Simulation summary

compound	space group	theory	result
orthorhombic Pd4LaSrAs4	Cmmm	r²SCAN	theoretical VBM–CBM gap 0.00 eV
rhombohedral Mg2BaLi2Si2	R-3m	r²SCAN	formation enthalpy -0.37 eV/atom
cubic RhIrNb6	Pm-3	HSE06	theoretical VBM–CBM gap 0.00 eV
CaLaMg4	Immm	vdW-DF2	volume 29.8 Å³/atom